Simulation summary

When a W substitutional on Hf (W_Hf) in HfO2 (Pca2_1) (charge -2, spin 1, about C1 symmetry, nucleus: Hf with 7 O at 2.05 to 2.24 Å, 3.39 Å from the atom with the most spin) is calculated with PBEsol on HSE06 geometries (remark: hardly checked against measurements for such a metal; this charge is never the stable one; the electron may be partly the host's own; the isotropic part lacks core polarization), the A_iso(¹⁷⁷Hf) is 16.2 MHz and the dipolar ¹⁷⁷Hf hyperfine coupling constant T (A∥ = a_iso + 2T) is -0.40 MHz.
When a F–F defect pair (F_O–F_O) in ordered Hf0.5Zr0.5O2 (Pc) (polar orthorhombic phase, Hf and Zr in alternate (001) planes, charge +1, spin 1/2, on the O site with 1 Hf and 2 Zr at a mean 2.11 Å and the O site with 2 Hf and 1 Zr at a mean 2.11 Å, about C1 symmetry, nucleus: Hf with 7 O at 2.06 to 2.32 Å, 3.27 Å from the atom with the most spin) is calculated with r2SCAN on HSE06 geometries (remark: hardly checked against measurements for such a metal; this charge is never the stable one; the isotropic part lacks core polarization), the A_iso(¹⁷⁷Hf) is -15.2 MHz and the dipolar ¹⁷⁷Hf hyperfine coupling constant T (A∥ = a_iso + 2T) is 1.46 MHz.